Computed values

With PBEsol (partly with r²SCAN force constants) + T-matrix and Boltzmann transport, we obtain for Ta replacing Ga (Ta<sub>Ga</sub>) in ZnInGaO<sub>4</sub> (R3m) (ordered model, q = +2, n<sub>def</sub> = 1×10²⁰ cm⁻³, T = 300 K, BTE-RTA without phonon-carrier scattering) (remark: the same calculation in r2SCAN missed its lab check on dopants that give free carriers; the defect's scattering is probably a little low; the real, disordered material conducts heat much less well) a phonon mean free path at 50% cumulative thermal conductivity of 200 nm.